Relaxed structures from a DFT study of SiH3N(CH3)2 adsorbed on Si-terminated TaSi2(10-12) precovered with 7.9 Br per nm²

They can include metastable forms and reference structures, such as a clean host or a free molecule. Learned potentials proposed many of the starting structures, and made any amorphous part.

A slab (Br12C2H9NSi61Ta27), relaxed in rev-vdW-DF2 with the first 45 atoms held:
112
Lattice="14.3049 0 0 -4.6427 10.6756 0 0 0 27.5" pbc="T T F"
Si 10.787 1.638 6
Si 6.519 2.264 6.038
Si -0.298 5.197 6
Si 9.74 5.822 6.038
Si 2.923 8.755 6
Si -1.344 9.381 6.038
Si 13.721 0.529 6.488
Si 2.636 4.087 6.488
Si 5.857 7.646 6.488
Ta 8.317 0.564 6.88
Si 4.068 1.101 6.86
Ta 11.538 4.123 6.88
Si 7.289 4.66 6.86
Ta 0.454 7.681 6.88
Si 10.509 8.218 6.86
Ta 0.257 3.004 7.31
Ta 3.478 6.563 7.31
Ta 6.698 10.121 7.31
Ta 1.67 0.107 7.74
Ta 4.891 3.665 7.74
Ta 8.112 7.224 7.74
Si 9.069 3.049 7.759
Si -2.015 6.607 7.759
Si 1.205 10.166 7.759
Si 12.182 1.921 8.132
Si 1.098 5.48 8.132
Si 4.319 9.038 8.132
Si 6.761 2.045 8.581
Si 2.493 2.671 8.62
Si 9.981 5.604 8.581
Si 5.714 6.229 8.62
Si -1.103 9.162 8.581
Si 8.935 9.788 8.62
Si 9.695 0.936 9.069
Si -1.389 4.494 9.069
Si 1.831 8.053 9.069
Si 0.042 1.508 9.442
Si 3.263 5.067 9.442
Si 6.483 8.625 9.442
Ta 4.291 0.971 9.461
Ta 7.512 4.53 9.461
Ta 10.733 8.088 9.461
Ta 10.536 3.411 9.891
Ta -0.548 6.97 9.891
Ta 2.672 10.528 9.891
Ta 11.95 0.518 10.272
Si 5.044 3.453 10.305
Ta 0.852 4.09 10.312
Si 8.262 7 10.316
Ta 4.098 7.62 10.335
Si -2.769 10.573 10.349
Si 8.183 2.313 10.693
Si 11.331 5.882 10.676
Si 0.272 9.432 10.701
Si 2.69 2.428 11.131
Si 4.938 10.21 11.126
Si 12.805 3.107 11.158
Si 1.729 6.68 11.198
Si 9.139 9.565 11.201
Si 5.882 6.006 11.306
Si 5.693 1.336 11.704
Si 8.862 4.907 11.749
Si -2.206 8.465 11.835
Ta 6.766 8.549 11.945
Ta 0.271 1.444 12.029
Ta 3.485 4.884 11.984
Si 2.447 8.988 12.046
Si 10.408 1.887 12.135
Si -0.92 5.461 12.06
Ta 6.509 3.748 12.418
Ta 9.75 7.346 12.392
Ta 3.292 0.253 12.569
Ta 7.991 0.775 12.8
Ta 11.107 4.383 12.792
Si 12.232 0.339 12.851
Ta 0.086 7.938 12.862
Si 1.133 5.16 12.992
Si 4.474 8.136 12.979
Si 4.165 2.694 13.2
Si -3.752 9.928 13.155
Si 7.405 6.332 13.273
Si 8.784 3.109 13.492
Si 0.995 10.28 13.467
Si 12.845 2.655 13.734
Si 1.762 2.95 13.727
Si -2.283 6.647 13.729
Si 5.481 10.228 13.835
Br 3.949 6.257 14.317
Br 9.503 8.726 14.834
Br 5.597 3.357 15.013
Br 0.905 7.554 15.234
Br -1.734 10.459 15.184
Br 6.951 0.235 15.285
Br 9.939 3.993 15.28
Br 7.246 6.362 15.561
Br 12.948 1.997 15.928
Br 1.956 3.305 15.979
Br -2.25 6.599 16.02
Br 5.774 9.837 16.059
H 5.376 1.514 17.628
H 7.626 2.534 17.565
H 3.871 5.164 18.003
H 4.009 2.47 18.237
N 5.864 3.477 18.237
H 7.846 4.191 18.182
C 7.297 3.252 18.339
C 5.078 2.26 18.386
H 6.129 6.064 18.403
Si 5.159 4.983 18.736
H 7.595 2.835 19.323
H 5.206 1.794 19.384
H 4.859 5.054 20.207

A slab (Br12C2H9NSi61Ta27), relaxed in rev-vdW-DF2 with the first 45 atoms held:
112
Lattice="14.3049 0 0 -4.6427 10.6756 0 0 0 27.5" pbc="T T F"
Si 10.787 1.638 6
Si 6.519 2.264 6.038
Si -0.298 5.197 6
Si 9.74 5.822 6.038
Si 2.923 8.755 6
Si -1.344 9.381 6.038
Si 13.721 0.529 6.488
Si 2.636 4.087 6.488
Si 5.857 7.646 6.488
Ta 8.317 0.564 6.88
Si 4.068 1.101 6.86
Ta 11.538 4.123 6.88
Si 7.289 4.66 6.86
Ta 0.454 7.681 6.88
Si 10.509 8.218 6.86
Ta 0.257 3.004 7.31
Ta 3.478 6.563 7.31
Ta 6.698 10.121 7.31
Ta 1.67 0.107 7.74
Ta 4.891 3.665 7.74
Ta 8.112 7.224 7.74
Si 9.069 3.049 7.759
Si -2.015 6.607 7.759
Si 1.205 10.166 7.759
Si 12.182 1.921 8.132
Si 1.098 5.48 8.132
Si 4.319 9.038 8.132
Si 6.761 2.045 8.581
Si 2.493 2.671 8.62
Si 9.981 5.604 8.581
Si 5.714 6.229 8.62
Si -1.103 9.162 8.581
Si 8.935 9.788 8.62
Si 9.695 0.936 9.069
Si -1.389 4.494 9.069
Si 1.831 8.053 9.069
Si 0.042 1.508 9.442
Si 3.263 5.067 9.442
Si 6.483 8.625 9.442
Ta 4.291 0.971 9.461
Ta 7.512 4.53 9.461
Ta 10.733 8.088 9.461
Ta 10.536 3.411 9.891
Ta -0.548 6.97 9.891
Ta 2.672 10.528 9.891
Ta 11.95 0.518 10.273
Si 5.045 3.454 10.305
Ta 0.853 4.089 10.312
Si 8.262 7 10.317
Ta 4.098 7.62 10.336
Si -2.77 10.573 10.348
Si 8.182 2.313 10.693
Si 11.331 5.883 10.673
Si 0.272 9.432 10.701
Si 2.689 2.428 11.133
Si 4.938 10.211 11.127
Si 12.805 3.107 11.155
Si 1.728 6.679 11.199
Si 9.14 9.564 11.201
Si 5.882 6.007 11.308
Si 5.695 1.335 11.705
Si 8.858 4.909 11.748
Si -2.206 8.465 11.832
Ta 6.767 8.55 11.945
Ta 0.271 1.444 12.033
Ta 3.485 4.883 11.985
Si 2.446 8.989 12.045
Si 10.41 1.887 12.136
Si -0.92 5.459 12.057
Ta 6.507 3.748 12.419
Ta 9.751 7.346 12.393
Ta 3.295 0.249 12.564
Ta 7.993 0.773 12.803
Ta 11.103 4.386 12.785
Si 12.235 0.337 12.853
Ta 0.086 7.939 12.861
Si 1.13 5.153 12.995
Si 4.475 8.147 12.981
Si 4.16 2.692 13.198
Si -3.752 9.925 13.156
Si 7.402 6.334 13.276
Si 8.784 3.111 13.489
Si 0.998 10.28 13.47
Si 12.841 2.664 13.724
Si 1.762 2.949 13.74
Si -2.276 6.645 13.723
Si 5.488 10.234 13.839
Br 3.947 6.261 14.312
Br 9.526 8.711 14.842
Br 5.604 3.355 15.018
Br 0.904 7.559 15.234
Br -1.723 10.444 15.178
Br 6.947 0.239 15.286
Br 9.93 4.007 15.274
Br 7.243 6.373 15.563
Br 12.931 2.049 15.928
Br 1.968 3.274 15.995
Br -2.238 6.568 16.007
Br 5.796 9.851 16.063
H 0.807 0.122 17.431
H 8.82 10.294 17.878
H -1.929 9.35 18.051
H 7.974 7.909 18.212
C -4.439 10.308 18.217
N 10.343 8.954 18.448
H 9.87 6.39 18.646
C -2.561 8.896 18.834
Si 9.251 7.712 18.959
H -2.239 7.853 18.962
H 0.265 0.266 19.126
H -2.365 9.437 19.782
H 8.934 7.728 20.428

A slab (Br12C2H9NSi61Ta27), relaxed in rev-vdW-DF2 with the first 45 atoms held:
112
Lattice="14.3049 0 0 -4.6427 10.6756 0 0 0 27.5" pbc="T T F"
Si 10.787 1.638 6
Si 6.519 2.264 6.038
Si -0.298 5.197 6
Si 9.74 5.822 6.038
Si 2.923 8.755 6
Si -1.344 9.381 6.038
Si 13.721 0.529 6.488
Si 2.636 4.087 6.488
Si 5.857 7.646 6.488
Ta 8.317 0.564 6.88
Si 4.068 1.101 6.86
Ta 11.538 4.123 6.88
Si 7.289 4.66 6.86
Ta 0.454 7.681 6.88
Si 10.509 8.218 6.86
Ta 0.257 3.004 7.31
Ta 3.478 6.563 7.31
Ta 6.698 10.121 7.31
Ta 1.67 0.107 7.74
Ta 4.891 3.665 7.74
Ta 8.112 7.224 7.74
Si 9.069 3.049 7.759
Si -2.015 6.607 7.759
Si 1.205 10.166 7.759
Si 12.182 1.921 8.132
Si 1.098 5.48 8.132
Si 4.319 9.038 8.132
Si 6.761 2.045 8.581
Si 2.493 2.671 8.62
Si 9.981 5.604 8.581
Si 5.714 6.229 8.62
Si -1.103 9.162 8.581
Si 8.935 9.788 8.62
Si 9.695 0.936 9.069
Si -1.389 4.494 9.069
Si 1.831 8.053 9.069
Si 0.042 1.508 9.442
Si 3.263 5.067 9.442
Si 6.483 8.625 9.442
Ta 4.291 0.971 9.461
Ta 7.512 4.53 9.461
Ta 10.733 8.088 9.461
Ta 10.536 3.411 9.891
Ta -0.548 6.97 9.891
Ta 2.672 10.528 9.891
Ta 11.938 0.52 10.314
Si 5.06 3.461 10.326
Ta 0.862 4.051 10.33
Si 8.293 7.019 10.339
Ta 4.084 7.638 10.284
Si -2.833 10.557 10.303
Si 8.136 2.327 10.668
Si 11.397 5.863 10.701
Si 0.321 9.432 10.672
Si 1.703 6.628 11.131
Si 9.12 9.532 11.145
Si 12.786 3.09 11.217
Si 4.961 10.193 11.162
Si 2.659 2.423 11.252
Si 5.88 6.039 11.307
Si 8.924 4.832 11.629
Si 5.627 1.388 11.697
Si -2.139 8.461 11.664
Ta 0.229 1.29 11.992
Ta 3.519 4.96 11.966
Si 10.242 1.874 12.073
Si 2.537 9.049 12.103
Si -0.787 5.462 12.179
Ta 6.733 8.569 12.201
Ta 3.274 0.189 12.39
Ta 9.847 7.313 12.431
Ta 6.55 3.787 12.456
Ta 7.863 0.862 12.748
Ta 0.173 7.977 12.836
Si 1.207 4.285 12.894
Ta 11.098 4.489 12.881
Si 4.272 7.52 12.905
Si 7.517 6.215 13.121
Si 12.243 1.861 13.219
Si -3.732 9.719 13.201
Si 4.101 2.752 13.306
Si 0.904 10.345 13.461
Si 8.872 3.05 13.716
Si 2.121 6.396 13.668
Si -2.095 6.865 13.748
Si 8.209 10.285 13.69
Si 4.947 9.914 13.752
Br 0.847 2.467 14.301
H -0.741 7.807 14.39
Br 9.543 5.847 14.709
Br 6.849 7.543 14.946
Br 6.295 4.363 14.982
Br -2.198 10.282 14.986
Br 12.203 3.47 15.106
Br 6.568 0.815 15.186
Si 1.296 8.184 15.246
H 2.609 8.867 15.335
Br 3.712 2.718 15.646
H 0.203 5.4 15.622
N 2.063 6.449 15.575
H 4.041 7.176 15.87
Br 9.089 2.781 16.017
Br 8.573 10.48 15.978
Br -2.166 6.866 16.14
Br 5.047 9.885 16.075
C 1.126 5.485 16.209
H 1.612 4.503 16.288
C 3.335 6.484 16.341
H 3.77 5.475 16.37
H 0.495 8.457 16.478
H 0.862 5.848 17.214
H 3.13 6.832 17.366

A slab (Br12C2H9NSi61Ta27), relaxed in rev-vdW-DF2 with the first 45 atoms held:
112
Lattice="14.3049 0 0 -4.6427 10.6756 0 0 0 27.5" pbc="T T F"
Si 10.787 1.638 6
Si 6.519 2.264 6.038
Si -0.298 5.197 6
Si 9.74 5.822 6.038
Si 2.923 8.755 6
Si -1.344 9.381 6.038
Si 13.721 0.529 6.488
Si 2.636 4.087 6.488
Si 5.857 7.646 6.488
Ta 8.317 0.564 6.88
Si 4.068 1.101 6.86
Ta 11.538 4.123 6.88
Si 7.289 4.66 6.86
Ta 0.454 7.681 6.88
Si 10.509 8.218 6.86
Ta 0.257 3.004 7.31
Ta 3.478 6.563 7.31
Ta 6.698 10.121 7.31
Ta 1.67 0.107 7.74
Ta 4.891 3.665 7.74
Ta 8.112 7.224 7.74
Si 9.069 3.049 7.759
Si -2.015 6.607 7.759
Si 1.205 10.166 7.759
Si 12.182 1.921 8.132
Si 1.098 5.48 8.132
Si 4.319 9.038 8.132
Si 6.761 2.045 8.581
Si 2.493 2.671 8.62
Si 9.981 5.604 8.581
Si 5.714 6.229 8.62
Si -1.103 9.162 8.581
Si 8.935 9.788 8.62
Si 9.695 0.936 9.069
Si -1.389 4.494 9.069
Si 1.831 8.053 9.069
Si 0.042 1.508 9.442
Si 3.263 5.067 9.442
Si 6.483 8.625 9.442
Ta 4.291 0.971 9.461
Ta 7.512 4.53 9.461
Ta 10.733 8.088 9.461
Ta 10.536 3.411 9.891
Ta -0.548 6.97 9.891
Ta 2.672 10.528 9.891
Ta 11.95 0.518 10.272
Si 5.045 3.454 10.305
Ta 0.852 4.09 10.313
Si 8.262 6.999 10.317
Ta 4.098 7.62 10.335
Si -2.771 10.573 10.348
Si 8.182 2.314 10.692
Si 11.331 5.882 10.676
Si 0.271 9.431 10.7
Si 2.688 2.427 11.132
Si 4.939 10.209 11.125
Si 12.805 3.107 11.159
Si 1.728 6.68 11.198
Si 9.14 9.565 11.204
Si 5.882 6.006 11.305
Si 5.693 1.335 11.705
Si 8.861 4.908 11.749
Si -2.207 8.464 11.834
Ta 6.766 8.549 11.945
Ta 0.271 1.443 12.03
Ta 3.484 4.883 11.983
Si 2.445 8.989 12.044
Si 10.409 1.887 12.135
Si -0.921 5.462 12.059
Ta 6.508 3.749 12.419
Ta 9.749 7.346 12.394
Ta 3.296 0.249 12.562
Ta 7.992 0.775 12.8
Ta 11.106 4.383 12.791
Si 12.231 0.338 12.851
Ta 0.086 7.94 12.862
Si 1.131 5.163 12.995
Si 4.473 8.137 12.977
Si 4.158 2.692 13.197
Si -3.748 9.93 13.161
Si 7.401 6.331 13.277
Si 8.784 3.109 13.491
Si 0.998 10.28 13.47
Si 12.843 2.654 13.734
Si 1.757 2.956 13.736
Si -2.282 6.648 13.73
Si 5.48 10.227 13.834
Br 3.947 6.258 14.314
Br 9.498 8.723 14.833
Br 5.601 3.35 15.009
Br 0.906 7.57 15.236
Br -1.744 10.446 15.173
Br 6.938 0.265 15.274
Br 9.94 3.994 15.28
Br 7.245 6.365 15.571
Br 12.943 1.997 15.93
Br 1.965 3.286 15.988
Br -2.245 6.597 16.02
Br 5.781 9.824 16.054
H 7.778 3.895 17.646
H 9.014 1.761 17.786
H 4.387 1.947 17.989
H 6.068 3.944 18.142
H 0.974 10.495 18.2
N 6.977 2.043 18.264
H 8.175 0.31 18.386
C 7.046 3.493 18.369
C 8.26 1.399 18.509
Si 5.5 1.23 18.676
H 7.355 3.831 19.379
H 8.651 1.603 19.526
H 5.198 1.198 20.148

A slab (Br12C2H9NSi61Ta27), relaxed in rev-vdW-DF2 with the first 45 atoms held:
112
Lattice="14.3049 0 0 -4.6427 10.6756 0 0 0 27.5" pbc="T T F"
Si 10.787 1.638 6
Si 6.519 2.264 6.038
Si -0.298 5.197 6
Si 9.74 5.822 6.038
Si 2.923 8.755 6
Si -1.344 9.381 6.038
Si 13.721 0.529 6.488
Si 2.636 4.087 6.488
Si 5.857 7.646 6.488
Ta 8.317 0.564 6.88
Si 4.068 1.101 6.86
Ta 11.538 4.123 6.88
Si 7.289 4.66 6.86
Ta 0.454 7.681 6.88
Si 10.509 8.218 6.86
Ta 0.257 3.004 7.31
Ta 3.478 6.563 7.31
Ta 6.698 10.121 7.31
Ta 1.67 0.107 7.74
Ta 4.891 3.665 7.74
Ta 8.112 7.224 7.74
Si 9.069 3.049 7.759
Si -2.015 6.607 7.759
Si 1.205 10.166 7.759
Si 12.182 1.921 8.132
Si 1.098 5.48 8.132
Si 4.319 9.038 8.132
Si 6.761 2.045 8.581
Si 2.493 2.671 8.62
Si 9.981 5.604 8.581
Si 5.714 6.229 8.62
Si -1.103 9.162 8.581
Si 8.935 9.788 8.62
Si 9.695 0.936 9.069
Si -1.389 4.494 9.069
Si 1.831 8.053 9.069
Si 0.042 1.508 9.442
Si 3.263 5.067 9.442
Si 6.483 8.625 9.442
Ta 4.291 0.971 9.461
Ta 7.512 4.53 9.461
Ta 10.733 8.088 9.461
Ta 10.536 3.411 9.891
Ta -0.548 6.97 9.891
Ta 2.672 10.528 9.891
Ta 11.96 0.516 10.345
Si 5.07 3.455 10.322
Ta 0.86 4.077 10.273
Si 8.264 7.011 10.306
Si -2.815 10.567 10.31
Ta 4.079 7.688 10.351
Si 8.15 2.299 10.691
Si 11.408 5.858 10.709
Si 0.269 9.449 10.669
Si 12.793 3.105 11.143
Si 5.893 5.994 11.114
Si 1.731 6.661 11.149
Si 2.707 2.449 11.202
Si 4.947 10.257 11.212
Si 9.086 9.561 11.31
Si 8.949 4.89 11.732
Si -2.203 8.48 11.715
Si 5.652 1.363 11.768
Ta 0.331 1.426 11.935
Ta 3.496 4.981 12.022
Ta 6.685 8.441 11.985
Si 2.331 9.003 12.043
Si 10.287 1.925 12.141
Si -0.649 5.456 12.179
Ta 3.317 0.231 12.392
Ta 6.543 3.799 12.425
Ta 9.732 7.317 12.411
Si 1.181 3.904 12.843
Ta 0.044 7.967 12.772
Ta 7.903 0.885 12.853
Ta 11.271 4.377 12.906
Si 12.339 1.036 12.974
Si 4.142 2.81 13.191
Si 7.351 6.226 13.165
Si 4.363 8.928 13.157
Si -3.686 9.877 13.262
Si -2.285 6.76 13.474
Si 8.853 3.264 13.584
Si 4.901 6.593 13.642
Si 1.788 6.249 13.719
Si 0.992 10.241 13.668
Si -0.865 3.056 13.844
Br 7.107 9.861 14.343
Br 2.992 1.523 14.816
H 8.327 0.846 14.92
Br 6.022 3.054 14.987
Br 8.771 6.814 14.983
H 8.809 3.526 15.052
Br -1.113 7.656 15.244
Br 11.272 4.582 15.524
Br -3.876 9.814 15.55
Br 1.803 5.589 15.918
Br 5.23 6.474 15.917
H 10.312 1.783 15.978
Br -0.396 2.494 15.995
Br 1.182 10.091 15.956
Si 9.03 1.129 16.329
H 9.262 3.823 17.123
Br 4.7 9.744 17.082
H 7.51 4.047 17.386
N 8.194 2.031 17.504
C 8.398 3.467 17.696
H 6.137 1.9 18.03
H 7.094 0.415 18.312
C 7.122 1.51 18.344
H 8.585 3.664 18.765
H 7.3 1.82 19.387
